compound & symmetry & method & states at Fermi level with spin-orbit coupling [per eV per atom] \\
\hline
rhombohedral BaSrPtGa & R3m & r2SCAN+rVV10 & 1.00 \\